Calculated properties

At the HSE level, TlSO2F (P2_1/m) shows a formation energy per atom of -1.4 eV atom⁻¹.
According to r²SCAN, Ba2Nb2O7 (C2/m) has a formation energy per atom of -3.1 eV atom⁻¹.
At the MACE-MPA-0 (machine-learned potential) level, Sr2SnO2S2 (C2/m) shows a formation energy per atom of -2.0 eV atom⁻¹.
At the AM05 level, Y3Cu3AlIn2 (Amm2) (remark: doubtful: it includes the strain energy of another functional's geometry) shows a formation energy per atom of -0.4 eV atom⁻¹.
According to rVV10, a two-dimensional structure of PuI3 (Cmcm) (1-layer-thick film) has a formation energy per atom of -1.5 eV atom⁻¹.
At the PET-OMat-S (machine-learned potential) level, Co3Al4 (R-3m) shows a formation energy per atom of -0.5 eV atom⁻¹.
At the r²SCAN level, CaV2Ga4 (I4/mmm) shows a formation energy per atom of -0.4 eV atom⁻¹.
According to r²SCAN, ordered CdAs0.75P1.25 (P1) has a formation energy per atom of -0.2 eV atom⁻¹.
According to HSE, Ag2Cu3AuI8 (C2) (remark: doubtful: it includes the strain energy of another functional's geometry) has a formation energy per atom of -0.3 eV atom⁻¹.
According to GGA-PBEsol, BaSrSnTiO6 (F-43m) has a formation energy per atom of -2.8 eV atom⁻¹.
According to r²SCAN, Mg6STe5 (C2/m) has a formation energy per atom of -1.1 eV atom⁻¹.
At the SevenNet-0 (machine-learned potential) level, PuZn2 (Fd-3m) shows a formation energy per atom of -0.2 eV atom⁻¹.
At the BEEF-vdW level, BaNiGa2 (R-3m) (remark: doubtful: it includes the strain energy of another functional's geometry) shows a formation energy per atom of -0.4 eV atom⁻¹.
At the PET-MAD-S 1.6 (machine-learned potential) level, HfNb2N (P4/nmm) shows a formation energy per atom of -0.9 eV atom⁻¹.
At the r2SCAN+SOC level, Ag5Cu4 (R3) (remark: doubtful: it includes the strain energy of another functional's geometry) shows a formation energy per atom of 0.1 eV atom⁻¹.
According to PET-OMat-S (machine-learned potential), BaPb4Te4S (Immm) has a formation energy per atom of -0.7 eV atom⁻¹.
At the r²SCAN level, Zr4Pt2NiPd (Pm) shows a formation energy per atom of -0.9 eV atom⁻¹.
According to HSE, HfPd3Al2 (P-3m1) (remark: doubtful: it includes the strain energy of another functional's geometry) has a formation energy per atom of -1.0 eV atom⁻¹.
At the GGA-PBEsol level, Ti2Mo5CrN8 (P3m1) shows a formation energy per atom of -0.9 eV atom⁻¹.
According to MS1, β-Mn-type Mo3Al2C (remark: doubtful: it includes the strain energy of another functional's geometry) has a formation energy per atom of -0.1 eV atom⁻¹.
According to MS1, Ti2Ni (Fd-3m) (remark: doubtful: it includes the strain energy of another functional's geometry) has a formation energy per atom of -0.3 eV atom⁻¹. In the lab, it shows a formation enthalpy of -20 kcal/mol (298 K).
According to r2SCAN+SOC, Ti3Mo2 (R-3m) has a formation energy per atom of -0.1 eV atom⁻¹.
At the HSE level, In6AlP7 (R3m) (remark: doubtful: it includes the strain energy of another functional's geometry) shows a formation energy per atom of -0.4 eV atom⁻¹.
At the r²SCAN level, Cd4FeOTe2Se2 (C2) shows a formation energy per atom of -0.6 eV atom⁻¹.